DFT results

Formula & Space group & Functional & Result \\
\hline
tetragonal Ti$_{2}$NiH$_{4}$ & I4/mmm, tetragonal & GGA-PBE & density 5.03 g/cm³; energy above competing phases 76 meV/atom; cohesive energy 3.86 eV/atom; states at Fermi level 0.28 per eV per atom \\
tetragonal ScV$_{2}$Ga$_{4}$ & I4/mmm, tetragonal & r²SCAN & formation energy -0.5 eV/atom \\
YTh2Pd2 & R-3 & r²SCAN & Fermi velocity 2.07 10⁵ m/s \\
hexagonal BaRh$_{2}$Al$_{9}$ & P6/mmm, hexagonal & r²SCAN & formation energy -0.6 eV/atom \\